| Crystal | Space group | Case | Theory | Remark | Result |
|---|---|---|---|---|---|
| 2H-MoSe2 | - | substitutional antimony impurity at the molybdenum site (Sb_Mo), 1-in-8 replacement | LDA | doubtful: the moment doesn't fit the electron count, so bands are partly filled on this k-mesh | calculated gap between the highest occupied and lowest unoccupied levels 0.000 eV |
| CdPb3O4 | P4mm, no. 99 | ultrathin sheet, layer number N = 1 | PBE+D3(BJ) | doubtful | ionization potential (IP) 4.03 eV |
| GeSiO4(1 1 0) | C222_1, no. 20 | 15.2 Å slab | PBE | - | calculated minimum direct band gap 3.982 eV |
| Co2Cu3 | Immm, no. 71 | - | EAM (force field) | - | polycrystalline shear modulus in the Voigt-Reuss-Hill approximation 57.34 GPa; Young's modulus E in the Hill approximation 150.2 GPa |